formula & system & method & remark & core-level Al 2p3/2 binding energy (from the vacuum level of the adsorbate-free surface, calibrated to one measured line) [eV] \\
\hline
amorphous Al₂O₃ with a surface OH density of 7.2 nm⁻² & surface Al atom (bonded to 4 O, and to O of the adsorbate; 2.4 Å below the adsorbate-free surface's top heavy atom) beside reacted CO2 (turned into CHO3 (with OH from the slab, on Al)), adsorbate coverage of 0.90 per nm² & r2SCAN ΔSCF on r2SCAN+rVV10 geometries & one small patch, and a learned potential made the glass; the surface is metastable, as it has a lower form; its calibration, in a metal, may not carry over; other products may be lower & 80.30 \\